TlCu2ZrCl8 (P-1) / r2SCAN+rVV10 / energy of formation -1.41 eV/atom
AlInF$_{4}$ (C2/c, #15) / r2SCAN / energy of formation -3.18 eV/atom
Pu$_{3}$Cs$_{2}$O$_{6}$ (C2/m, #12) / r2SCAN+U / energy of formation -2.94 eV/atom
RuAg$_{2}$BaF$_{8}$ (P2/m, #10) / r2SCAN / energy of formation -2.27 eV/atom
Mo$_{2}$KO$_{2}$F$_{9}$ (P2/c, #13) / r2SCAN+rVV10 / energy of formation -2.78 eV/atom
Ni$_{2}$LuSi$_{2}$ (I4/mmm, #139) / r2SCAN / energy of formation -0.84 eV/atom
Pt$_{2}$PoO$_{4}$ (I4$_{1}$/a, #88) / r2SCAN / energy of formation -0.68 eV/atom
Zn$_{3}$AuCa$_{2}$Ge$_{4}$ (P$\bar{4}$m2, #115) / r2SCAN / energy of formation -0.39 eV/atom
C22H32N2NiO10 (P1) / r2SCAN+rVV10 / energy of formation -0.41 eV/atom
cubic vacancy-ordered double perovskite rubidium hexaiodotellurate / r2SCAN+rVV10 / energy of formation -0.88 eV/atom
RbIO$_{4}$ (rubidium periodate) (I4$_{1}$/a, #88) / r2SCAN / energy of formation -0.75 eV/atom
Cu$_{2}$BiF$_{8}$ (I222, #23) / r2SCAN+U / energy of formation -1.98 eV/atom
monoclinic Au2CeGe2 (C2/m) / r2SCAN / energy of formation -0.59 eV/atom
LaY2Cu4Ge4 (Immm) / r2SCAN / energy of formation -0.67 eV/atom
Sr3Co2Sn7 (Cmmm) / r2SCAN / energy of formation -0.36 eV/atom
Ag2HgCdF8 (F222) / r2SCAN / energy of formation -1.67 eV/atom